{"compound": "solid Ni(C14H20Si2) (C14H20Si2 has SMILES C[Si](C)(c1ccc[cH-]1)[Si](C)(C)[c-]1cccc1)", "system": "molecular crystal, space group P21/c, 8 formula units per primitive cell", "method": "PBE0-D4//rev-vdW-DF2", "remark": "the same calculation in rev-vdW-DF2 missed its lab check on differences between like compounds", "sublimation energy excluding zero-point and thermal contributions [kJ mol⁻¹]": 101.4, "sublimation enthalpy at 298 K, estimated as the static lattice energy magnitude minus 2RT [kJ mol⁻¹]": 96.4, "ΔE_disp (D4 part of the static sublimation energy) [kJ mol⁻¹]": 109.3}
{"compound": "solid Re(Me)4O", "system": "molecular crystal, space group C2/c, 2 formula units per primitive cell", "method": "PBE0-D4//rev-vdW-DF2", "remark": "the same calculation in rev-vdW-DF2 missed its lab check on differences between like compounds", "sublimation energy excluding zero-point and thermal contributions [kJ mol⁻¹]": 75.6, "solid-to-gas enthalpy change at 298 K [kJ mol⁻¹]": 69.6, "ΔE_disp (D4 part of the static sublimation energy) [kJ mol⁻¹]": 72.1}
{"compound": "solid La(C9H19N2)(C5Me5)2 (C9H19N2 has SMILES CCC(=NC(C)C)[N-]C(C)C)", "system": "molecular crystal, space group P21/c, 4 formula units per primitive cell, hypothetical packing copied from the Y analogue", "method": "r²SCAN+rVV10//rev-vdW-DF2", "remark": "the same calculation in rev-vdW-DF2 missed its lab check on differences between like compounds", "sublimation energy excluding zero-point and thermal contributions [kJ mol⁻¹]": 155.8, "sublimation enthalpy at 298 K, estimated as the static lattice energy magnitude minus 2RT [kJ mol⁻¹]": 150.8}
{"compound": "solid Fe(C9H12Br)2 (C9H12Br has SMILES CC(C)(C)[c-]1ccc(Br)c1)", "system": "molecular crystal, space group P21/c, 4 formula units per primitive cell", "method": "rev-vdW-DF2", "remark": "this method missed its lab check on differences between like compounds; this functional's sublimation energies depend on the pseudopotentials", "sublimation energy excluding zero-point and thermal contributions [kJ mol⁻¹]": 121.3, "sublimation enthalpy at 298 K, estimated as the static lattice energy magnitude minus 2RT [kJ mol⁻¹]": 116.3, "static sublimation energy without molecular relaxation [kJ mol⁻¹]": 123.4, "single-molecule energy change on optimisation in vacuo from the solid-state geometry [kJ mol⁻¹]": -2.1}
{"compound": "solid Ir(C9H15O2)3 (C9H15O2 has SMILES CCCCC(C(C)=O)=C(C)[O-])", "system": "molecular crystal, space group P-1, 2 formula units per primitive cell, hypothetical packing copied from the Co analogue", "method": "PBE0-D4//rev-vdW-DF2", "remark": "the same calculation in rev-vdW-DF2 missed its lab check on differences between like compounds", "sublimation energy excluding zero-point and thermal contributions [kJ mol⁻¹]": 169.9, "sublimation enthalpy at 298 K, estimated as the static lattice energy magnitude minus 2RT [kJ mol⁻¹]": 164.9, "ΔE_disp (D4 part of the static sublimation energy) [kJ mol⁻¹]": 210.6}
{"compound": "solid C3H9B3Cl9N3Si3 (SMILES Cl[Si](Cl)(Cl)CB1NB(C[Si](Cl)(Cl)Cl)NB(C[Si](Cl)(Cl)Cl)N1)", "system": "molecular crystal, space group R3c, 2 formula units per primitive cell", "method": "rev-vdW-DF2", "remark": "this method missed its lab check on differences between like compounds; this functional's sublimation energies depend on the pseudopotentials", "sublimation energy excluding zero-point and thermal contributions [kJ mol⁻¹]": 156.4, "solid-to-gas enthalpy change at 298 K [kJ mol⁻¹]": 152.1, "static sublimation energy without molecular relaxation [kJ mol⁻¹]": 163.9, "single-molecule energy change on optimisation in vacuo from the solid-state geometry [kJ mol⁻¹]": -7.5}
{"compound": "solid Ti(C11H19N2)3(C4H6N3) (C11H19N2 has SMILES CC(C)(C)c1cc(C(C)(C)C)[n-]n1, C4H6N3 has SMILES Cc1n[n-]c(C)n1)", "system": "molecular crystal, space group P21/c, 4 formula units per primitive cell, an ordered model of a disordered crystal", "method": "r²SCAN+rVV10//rev-vdW-DF2", "remark": "the same calculation in rev-vdW-DF2 missed its lab check on differences between like compounds", "sublimation energy excluding zero-point and thermal contributions [kJ mol⁻¹]": 194.7, "sublimation enthalpy at 298 K, estimated as the static lattice energy magnitude minus 2RT [kJ mol⁻¹]": 189.7}
{"compound": "solid Zn(C8H14NO)2 (C8H14NO has SMILES CC([O-])=CC(C)=NC(C)C)", "system": "molecular crystal, space group Iba2, 4 formula units per primitive cell", "method": "r²SCAN-D4//rev-vdW-DF2", "remark": "the same calculation in rev-vdW-DF2 missed its lab check on differences between like compounds", "sublimation energy excluding zero-point and thermal contributions [kJ mol⁻¹]": 128.7, "solid-to-gas enthalpy change at 298 K [kJ mol⁻¹]": 123.7, "ΔE_disp (D4 part of the static sublimation energy) [kJ mol⁻¹]": 78.0}
{"compound": "solid Cr(C4H7)(C5H5)(CO)2 (C4H7 has SMILES C=C([CH2-])C)", "system": "molecular crystal, space group P21/c, 4 formula units per primitive cell", "method": "PBE0-D4//rev-vdW-DF2", "remark": "the same calculation in rev-vdW-DF2 missed its lab check on differences between like compounds", "sublimation energy excluding zero-point and thermal contributions [kJ mol⁻¹]": 89.2, "solid-to-gas enthalpy change at 298 K [kJ mol⁻¹]": 83.0, "ΔE_disp (D4 part of the static sublimation energy) [kJ mol⁻¹]": 84.4}
{"compound": "solid Sn(C16H36N3O)2 (C16H36N3O has SMILES CC(C)(C)NCC([O-])(CNC(C)(C)C)CNC(C)(C)C)", "system": "molecular crystal, space group P21/c, 4 formula units per primitive cell", "method": "r²SCAN-D4//rev-vdW-DF2", "remark": "the same calculation in rev-vdW-DF2 missed its lab check on differences between like compounds", "sublimation energy excluding zero-point and thermal contributions [kJ mol⁻¹]": 148.6, "sublimation enthalpy at 298 K, estimated as the static lattice energy magnitude minus 2RT [kJ mol⁻¹]": 143.6, "ΔE_disp (D4 part of the static sublimation energy) [kJ mol⁻¹]": 110.0}
{"compound": "solid Fe(hfac)2(thf)2", "system": "molecular crystal, space group Pna21, 8 formula units per primitive cell", "method": "r²SCAN-D4//rev-vdW-DF2", "remark": "the same calculation in rev-vdW-DF2 missed its lab check on differences between like compounds", "sublimation energy excluding zero-point and thermal contributions [kJ mol⁻¹]": 136.8, "sublimation enthalpy at 298 K, estimated as the static lattice energy magnitude minus 2RT [kJ mol⁻¹]": 131.9, "ΔE_disp (D4 part of the static sublimation energy) [kJ mol⁻¹]": 82.6}